Computed values

With PBE0-D3(BJ) on r2SCAN+rVV10 geometries, we obtain for the reaction Si-CH3 + H2S → Si-SH + CH4 of one molecule with one Si-CH3 bond in hydrogenated a-SiC containing 42 atom % H (Si₄₀C₄₄H₆₀ supercell) (low-product bond of 1.89 Å, the attacked Si in 4-fold C coordination, the leaving C linked to 3 H and 1 Si at 104°, 109° and 122° to the bond) (remark: the same calculation in r2SCAN+rVV10 missed its lab check on reaction energies; the glass is a bond-switching model) a reaction energy ΔE (from the isolated molecule and bare glass, byproduct released as gas, negative if favorable) of -1.01 eV.
Calculations on K migration by the vacancy mechanism in NbC (space group Fm-3m) (on Nb's site, paired with a vacancy of Nb) with optB86b-vdW on r2SCAN geometries (remark: the same calculation in r2SCAN missed its lab check; may not be converged with the cell's size; an upper bound) yield a diffusion activation energy at constant vacancy concentration of 3.67 eV.
Calculations on a Ga atom (neighbours O at 1.83, 1.83 and 1.91 Å; nearest metal In at 2.97 Å; 1.81 Å from the defect) with the most spin in its sphere at an O vacancy with one H 3.2 Å away (charge 0; as H on metal; the missing O was bonded to 2 Ga and 1 Zn; the metals nearest to the vacant site are Ga at 1.8 Å, In at 1.9 Å, Zn at 1.9 Å, Ga at 3.2 Å and Ga at 3.3 Å) in amorphous In-Ga-Zn oxide (In:Ga:Zn = 2:1:1) with HSE06 on r2SCAN geometries (remark: not checked against measurements; a learned potential made the glass; this method's Ga and In couplings were 30 to 70% too small in two measured radicals; the isotropic part lacks core polarization; this form is never the stable one in HSE06) yield a ⁶⁹Ga isotropic HFC constant of 1656 MHz, a smallest-magnitude ⁶⁹Ga A-tensor principal value of 1588 MHz, an intermediate-magnitude principal value of the ⁶⁹Ga hyperfine tensor of 1589 MHz and a largest-magnitude principal value of the ⁶⁹Ga hyperfine tensor of 1790 MHz.
Calculations on a free-standing (112) film of 8 cation layers cut from tetragonal (P42/nmc) HfO2 (indexed on a 3.6 × 3.6 × 5.2 Å cell, with 1 H2O taken up on each face per 36 Å² cell) with r2SCAN+rVV10 (remark: not checked against measurements; it may have no barrier to the lower form; sensitive to the arrangement of H; only metastable; the k-mesh can miss a band edge) yield an ionization energy averaged over both surfaces of 7.37 eV and an EA (average of both surfaces) of 2.55 eV.
Calculations on the reaction Al(MeCp)* → Al* + (MeCp)* on Al-terminated D023-ZrAl3(110) with optB88-vdW//rev-vdW-DF2 (remark: this method puts whole depositions too far uphill) yield a ΔrE for separately adsorbed species of -0.05 eV.
Calculations on the reaction O-SiMe2(NMe2)* + O3 → O-SiMe(NMe2)(OOOMe)* (oxidant's insertion; following O-H* + SiMe2(NMe2)2 → O-SiMe2(NMe2)* + HNMe2; the grafted Si is bonded to one O of the surface) on low-cristobalite SiO₂(101) with 4.9 single silanol groups per square nanometre (surface supercell of 1.63 nm²) with HSE06-D3(BJ)//r2SCAN+rVV10 (remark: not checked against measurements) yield an adsorption energy of the reactant before it reacts (negative values mean binding) of -0.17 eV and an overall reaction energy, from the separated reactants to the product of -2.89 eV.
Calculations on a surface Si atom (bonded to 4 N, and to N of the adsorbate; 1.5 Å below the adsorbate-free surface's top heavy atom) beside intact adsorbed aniline on amorphous Si3N4 with 4.3 F and 4.3 NH per nm² (coverage 0.86 per nm²) with HSE06 ΔSCF on r2SCAN+rVV10 geometries (remark: its lab check passed, but had no case like this; one small patch, and a learned potential made the glass; the surface is metastable, as it has a lower form) yield a BE(Si 2p3/2) relative to E_vac of the surface prior to adsorption (single-line experimental calibration) of 107.10 eV and a Si 2p3/2 chemical shift referenced to the substrate's own Si 2p3/2 line of 0.01 eV.
With r2SCAN+rVV10 on rescaled r2SCAN geometries, we obtain for Br bound to a monovacancy in cubic Ta (elemental tantalum) (space group Im3̄m) (nearest neighbors of Br: 11 Ta) (remark: not checked against measurements) a ZPE-uncorrected E_bind(Br_i–vacancy) with attraction taken as positive of 4.93 eV and a Br–vacancy binding energy (relative to interstitial Br, positive for attraction, with r2SCAN ZPE correction) of 4.96 eV.